PBEsol+DMFT gives a (110)-oriented surface of Al5Ni2CoRu2 (space group #123) (film 6.2 angstroms in thickness) a largest lasting moment of a d shell in the paramagnet of 0.292 μB, a largest instantaneous moment of a d shell of 1.411 μB and a mass enhancement of the quasiparticles of 1.302.

HSE03 predicts that a (001)-oriented surface of ordered Sn0.5Ge0.5O2 (space group #47) (film 9.8 angstroms in thickness) has a calculated band gap of 2.3 eV.

revTPSS predicts that Fr3As (space group #194) (remark: doubtful: the average over energy may be far from the value at the Fermi level itself, and can even change the other way) has a density of states within about 0.4 eV of the Fermi level of 0.758 states/eV per atom.

DFT (r2SCAN) predicts that AlMn4C2As (space group #187) (remark: doubtful) has a volume of 11 Å³ per atom.

SG4 gives a (110)-oriented surface of Au2Yb (space group #139) (film 5.2 angstroms in thickness) (remark: doubtful) a density of states within about 0.2 eV of the Fermi level of 0.282 states/eV per atom.

DFT (PBEsol) predicts that the (111) surface of L12 Ni3Sn (space group Pm-3m) (8.5 Å film) has a surface energy of 1.7 J/m².

BLYP predicts that Y3NiZn2Al3 (space group P-62m) has a calculated band gap of 0.0 eV.

r2SCAN+rVV10 predicts that a (100)-oriented surface of MnCaF6 (space group #12) (film 3.9 angstroms in thickness) has a calculated band gap of 2.8 eV.

PET-OMat-S (machine-learned potential) gives RhNb4 (space group #166) a formation energy of -0.2 eV per atom.

MACE-MPA-0 (machine-learned potential) gives a neutral missing iodine atom (V_I) (site 3 of 4) in FeRb2I4 (space group #4) (28 atoms per supercell, pure elements as reference) a formation energy of 2.1 eV.

DFT (r2SCAN) predicts that arsenic at the nitrogen position (As_N) (site 2 of 3) in In4N3P (space group #6) (1 in every 12 substituted) has a substitution energy of 0.3 eV.

DFT (LDA) gives the neutral tin self-interstitial (Sn_i) in Pt2Sn3S10 (space group #164) (supercell of 45 atoms) a calculated gap between filled and empty levels of 0.000 eV.

TPSS gives lanthanum scandate (space group #187) (remark: doubtful: it includes the strain energy of another functional's geometry) a formation energy of -3.3 eV per atom.

PET-OMat-S+D3(BJ) (machine-learned potential) gives platinum at the tantalum position (Pt_Ta) in baddeleyite-type TaNO (1 in every 8 substituted) a substitution energy of 8.5 eV.

DFT (r2SCAN) gives ordered Al0.125Ga0.875B2 (space group #191) (remark: doubtful: the cell and its end members may not have kept one structure) an energy of mixing from AlB2 and GaB2 in the P6/mmm structure of 6.591 meV/atom.

PET-OMAD-S (machine-learned potential) predicts that a (110)-oriented surface of ordered W0.5Mo0.5Al (space group #99) (film 6.8 angstroms in thickness) has a surface energy of 2.2 J/m².

rVV10 gives γ′-gallium selenide (remark: doubtful: it relaxed to a cell whose proportions differ from the given one's by over 8%) a shear modulus (Hill average) of 17.01 GPa, a Young's modulus (Hill average) of 43.22 GPa and a Poisson's ratio (Hill average) of 0.270.

DFT (PBEsol) gives NiAs-type IrSb a volume of 19 Å³ per atom.

DFT (PBEsol) gives CdSnO3 (space group R3c) a formation energy of -1.5 eV per atom.

DD-RSH-CAM predicts that a neutral missing germanium atom (V_Ge) (site 2 of 2) in YGe2TaO8 (space group #119) (supercell of 36 atoms) has a calculated widest gap near the Fermi level of 5.199 eV and a calculated gap between filled and empty levels of 5.199 eV.

WC predicts that AuLa2 (space group #62) has a calculated band gap of 0.0 eV.

HISS predicts that a (11-20)-oriented surface of BiCuBa (space group #187) (film 4.6 angstroms in thickness) has an ionization potential of 3.4 eV.

DFT (PBEsol) predicts that a (001)-oriented surface of FeZr2Sc (space group #62) (film 8.5 angstroms in thickness) has a calculated band gap of 0.0 eV.

DFT (PBEsol) gives Au substituting for Cu in Zr3PdCu2Al3 (space group P-62m) (1 in 12) a density of states within about 0.4 eV of the Fermi level of 0.557 states/eV per atom.

DFT (PBEsol) predicts that a neutral B vacancy (site 2 of 5) in InB5P3As3 (space group Cm) (36-atom cell) has a density of states within about 0.4 eV of the Fermi level of 0.100 states/eV per atom.

DFT (PBEsol) gives GaInNAs (space group #156) a formation energy of -0.1 eV per atom.

DFT (r2SCAN) gives HgAg2GeS4 (space group #8) a lattice constant a of 24.69 Å, a lattice constant b of 7.964 Å and a lattice constant c of 7.964 Å.

hybrid DFT (HSE06) predicts that CoSiGe (space group #129) has a density of states within about 0.4 eV of the Fermi level of 0.246 states/eV per atom.

WC gives a neutral Zn vacancy (site 3 of 4) in Cd3Zn4O7 (space group Cm) (28-atom cell) a calculated widest gap near the Fermi level of 0.206 eV and a calculated gap between filled and empty levels of 0.000 eV.

DFT (r2SCAN) gives a neutral missing yttrium atom (V_Y) (4-fold site) in Ga2InY5 (space group #140) (supercell of 32 atoms) a mean outward shift of the defect site's first shell of neighbours of 0.128 Å and a largest shift of a host atom of 0.202 Å.

r2SCAN+SOC predicts that Sn4Pt3 (space group #12) has a density of states within about 0.2 eV of the Fermi level of 0.303 states/eV per atom.

rVV10 predicts that indium at the molybdenum position (In_Mo) in ReMoNb2Se8 (space group #25) (1 in every 4 substituted) has a lattice constant a of 3.467 Å, a lattice constant b of 12.77 Å, a lattice constant c of 6.031 Å, a mean distance from the doped site to its 6 nearest neighbours of 2.769 Å and a change in volume per atom of 2.715 %.